Simulation summary

gaseous FeI3, name: iron triiodide by ωB97M-V//ωB97X-D3(BJ) (remark: not checked against measurements; unsure, as CCSD(T) disagrees) => adiabatic ionization energy (the cation is rearranged) 8.75 eV, adiabatic electron affinity 4.51 eV
gaseous SF2Cl, name: chlorodifluorosulfur by r2SCAN-D4//ωB97X-D3(BJ) => adiabatic ionization energy 8.32 eV
gaseous NiO(OH), name: hydroxooxonickel by CCSD(T)//ωB97X-D3(BJ) (remark: not checked against measurements; a ground state's spin is unsure) => adiabatic ionization energy 10.80 eV
gaseous WO2(OMe)2, name: dimethoxodioxotungsten by B2GP-PLYP-D3(BJ)//ωB97X-D3(BJ) (remark: not checked against measurements) => adiabatic ionization energy 10.15 eV, adiabatic electron affinity 0.66 eV, anion vertical detachment energy 1.86 eV